Q: What does r²SCAN give for intermetallic Sc₃IrCu₂Al₃ (P6̄2m, no. 189)?
A: The width of the photon-energy range with hyperbolic dispersion is 0.00 eV and the avg. Im ε_inter for λ from 800 to 2500 nm is 35.

Task: estimate the r2SCAN+rVV10 result for the bismuth copper fluoride Bi₂CuF₁₂ (P1̄, no. 2).
Answer: bulk-to-shear modulus ratio 1.66, longitudinal acoustic velocity 2.97 km s⁻¹, shear wave velocity 1.72 km s⁻¹, average sound velocity 1.91 km s⁻¹, Debye temperature θD 240 K and κ_min 0.64 W/(m K)

Task: estimate the r²SCAN result for verneite (Al₂Ca₃F₁₄Na₂).
Answer: C11 95.1 GPa, C12 46.0 GPa and C44 32.8 GPa

Q: What does r²SCAN give for intermetallic NiCu₂Au (I4/mmm, no. 139)?
A: The modulus of elasticity in shear is 51.0 GPa, the Young's modulus (Y) is 140 GPa, the Poisson's ratio (μ) is 0.37, the theoretical density is 12.5 g/cm3, the bulk modulus B is 176 GPa and the universal anisotropy is 1.6.

Task: estimate the r²SCAN result for intermetallic CaAg₂Sn₂ (C2/m, no. 12).
Answer: g(EF) 0.34 per eV per atom

Task: estimate the r²SCAN result for intermetallic LaTi₂Zn₉ (R3̄m, no. 166).
Answer: total magnetic moment per atom 0.00 μ_B/atom

Q: What does r²SCAN give for intermetallic V₇Al₄₅ (C2/m, no. 12)?
A: The avg. Bader charge (V) is -0.46 e and the avg. Bader charge (Al) is 0.07 e.

Q: What does r2SCAN+rVV10 give for C₁₃H₁₃ClCuN₂O₃ (P1̄, no. 2)?
A: The average Bader volume of N is 11.9 Å³, the average Bader volume of H is 6.1 Å³, the average Bader volume of Cu is 10.8 Å³, the average Bader volume of C is 9.5 Å³, the average Bader volume of O is 15.4 Å³ and the average Bader volume of Cl is 31.3 Å³.

Task: estimate the r²SCAN result for Ag8Zn3Ga2 (C2/m).
Answer: reflectance at 450 nm 68 %, reflectance at 550 nm 72 %, reflectance at 633 nm 72 % and reflectance at 650 nm 72 %

Task: estimate the r2SCAN+rVV10 result for Br₂FPZn₃ (Pm, no. 6).
Answer: average Bader volume of Zn 14.8 Å³, average Bader volume of P 27.9 Å³, average Bader volume of Br 36.1 Å³ and average Bader volume of F 17.4 Å³

Q: What does r²SCAN give for intermetallic Ca₅Hg₃ (I4/mcm, no. 140)?
A: The average Bader volume of Ca is 17.9 Å³ and the average Bader volume of Hg is 51.7 Å³.

Q: What does r²SCAN give for intermetallic La₈CuZn₂ (C2/m, no. 12)?
A: The volume-normalized absorption cross section of a small nanosphere in water (400–700 nm) is 16 μm²/μm³ and the volume-normalized absorption cross section of a small nanosphere in water (700–1350 nm) is 3.5 μm²/μm³.

Q: What does r²SCAN give for intermetallic CaYCu (I4mm, no. 107)?
A: The yttrium 4d occupation number per atom is 2.3, the barycentre of the filled part of the Y 4d band referenced to the Fermi energy is -1.41 eV, the copper 3d occupation number per atom is 9.7 and the barycentre of the filled part of the Cu 3d band referenced to the Fermi energy is -3.09 eV.

Task: estimate the HSE result for LiO₅PTe (P1̄, no. 2).
Answer: calculated band-gap energy 5.16 eV

Task: estimate the r²SCAN result for intermetallic CaLaCuAu (F4̄3m, no. 216).
Answer: E_f -0.48 eV/atom

Q: What does r2SCAN+U+rVV10 give for the thallium manganese chloride Tl₅MnCl₈ (Cmmm, no. 65)?
A: The maximum local spin magnetic moment μ_spin within a sphere is 3.78 Bohr magnetons.

Q: What does r²SCAN give for TaNiRuPd (Pmmm)?
A: The C11 is 370 GPa, the C12 is 231 GPa, the C13 is 190 GPa, the C22 is 360 GPa, the C23 is 180 GPa and the C33 is 339 GPa.

Q: What does r²SCAN give for La3Pt4Cu2 (C2/m)?
A: The shortest Pt–Cu bond length is 2.48 angstrom and the shortest La–Pt bond length is 3.12 angstrom.

Task: estimate the r2SCAN+rVV10 shifted to the HSE06 gap result for AgBrCl₂ (R3̄m, no. 166).
Answer: refractive index in the long-wavelength limit 2.24, ion-clamped dielectric constant 5.03, index of refraction at 589 nm 2.49, optical anisotropy Δn in the long-wavelength limit 1.118, 589 nm birefringence 1.505 and photon energy hν at the 1 per micron onset of direct absorption 2.35 eV

Task: estimate the r²SCAN result for ordered ScGa₀.₅Al₁.₅ (Pmm2, no. 25).
Answer: Sc 3d partial density of states at the Fermi level per eV per Sc atom 0.63, Ga 4s partial density of states at the Fermi level per eV per Ga atom 0.024, Ga 4p partial density of states at the Fermi level per eV per Ga atom 0.17 and Al 3p partial density of states at the Fermi level per eV per Al atom 0.17

Task: estimate the r2SCAN + spin-orbit coupling result for Sc4FeCo (P4/mmm).
Answer: spin-only saturation magnetization μ₀M_s 0.18 T

Q: What does r2SCAN+rVV10 shifted to the HSE06 gap give for C₃₄H₂₂N₄O₈ (P1̄, no. 2)?
A: The refractive index in the long-wavelength limit is 1.88, the ion-clamped dielectric constant is 3.53, the index of refraction at 589 nm is 1.95, the optical anisotropy Δn in the long-wavelength limit is 0.437, the 589 nm birefringence is 0.507 and the Vd is 16.

Q: What does r²SCAN give for intermetallic MgRh₂ (Cm, no. 8)?
A: The E_f is -0.25 eV/atom.

Q: What does r2SCAN+rVV10 give for the americium iodide AmI₄ (P1̄, no. 2)?
A: The Am spin moment magnitude (with SOC) is 5.90 Bohr magnetons and the total spin magnetization with SOC is 5.89 μB per formula unit.

Q: What does r²SCAN give for the barium copper germanide BaCuGe (P2₁3, no. 198)?
A: The electric field gradient (EFG) Vzz at barium nuclei is -4.47 ×10²¹ V/m², the quadrupole asymmetry parameter for barium is 0.00, the abs(CQ) for Ba is 25.5 MHz, the highest ν_NQR(Ba) is 12.8 MHz, the electric field gradient (EFG) Vzz at copper nuclei is 5.81 ×10²¹ V/m² and the quadrupole asymmetry parameter for copper is 0.00.

Task: estimate the r²SCAN result for ordered Zr₀.₅Ti₀.₅Pd₂ (Cmcm, no. 63).
Answer: shortest Ti–Pd bond length 2.63 angstrom, shortest Zr–Pd bond length 2.76 angstrom and Pd–Pd nearest-neighbor distance 2.79 angstrom

Task: estimate the r²SCAN result for intermetallic Pt₄CuZnAl₂ (R3̄m, no. 166).
Answer: maximum ρλ over the transport axes 8.78 ×10⁻¹⁶ Ω m²

Task: estimate the r²SCAN result for ordered Ag₂Te₀.₅Se₀.₅ (Amm2, no. 38).
Answer: silver 4d occupation number per atom 9.9, barycentre of the filled part of the Ag 4d band referenced to the Fermi energy -4.33 eV, tellurium 5s occupation number per atom 1.8, barycentre of the filled part of the Te 5s band referenced to the Fermi energy -11.81 eV, tellurium 5p occupation number per atom 4.8 and barycentre of the filled part of the Te 5p band referenced to the Fermi energy -3.24 eV

Task: estimate the r²SCAN result for the calcium chromium nitride Ca₂CrN₃ (C2/c, no. 15).
Answer: average Bader volume of Ca 12.4 Å³, average Bader volume of Cr 8.0 Å³ and average Bader volume of N 16.2 Å³

Task: estimate the r²SCAN result for the lutetium nickel germanide LuNi₂Ge₂ (I4/mmm, no. 139).
Answer: plasma frequency ωp 5.06 eV, root-mean-square Fermi velocity 5.05 ×10⁵ m/s, product of electrical resistivity ρ and carrier mean free path λ 10.7 ×10⁻¹⁶ Ω m², ħω_p,min 4.53 eV, maximum plasma energy ħω_p 5.99 eV and best-axis ρλ 8.56 ×10⁻¹⁶ Ω m²

Q: What does r2SCAN+rVV10 give for the potassium tin sulfide KSnS₄ (P2₁/c, no. 14)?
A: The bulk modulus B0 is 24 GPa.

Q: What does r2SCAN+rVV10 give for YCI (C2/m)?
A: The reflectance at 450 nm is 21 %, the reflectance at 550 nm is 21 %, the reflectance at 633 nm is 33 % and the reflectance at 650 nm is 33 %.